Calculated properties

We ran HSE06 on the iridium interstitial in 4H-silicon carbide (4H polytype, charge 0, spin 1/2, about C1 symmetry, nucleus: C with 4 Si at 1.82 to 1.90 Å, 2.84 Å from the atom with the most spin) and found that its principal ¹³C hyperfine value (smallest in size) is 15.8 MHz, its principal ¹³C hyperfine value (middle in size) is 16.1 MHz, its principal ¹³C hyperfine value (largest in size) is 24.8 MHz and its core-polarization part of the isotropic ¹³C hyperfine coupling is -2.53 MHz.